crystal; system; functional; remark; harm. freq. [cm⁻¹]
Q³ α-cristobalite SiO2(101) surface (4.9 SiOH nm⁻²); band of the O-H stretch of hydrogen-bonded OH bonded to Si (one mode per cell) at the reacting site after the step O-Hf(C5H5)(OH)2* + H2O → O-Hf(OH)3* + CpH (earlier: HfCp(NMe2)3 binds at O-H and loses NMe2 as HNMe2, then H2O replaces the grafted group's NMe2 with OH, releasing HNMe2 (twice)), supercell cross-section 1.6 nm²; rev-vdW-DF2; "such values missed their lab check in r2SCAN+rVV10; the product may have lower forms"; 3020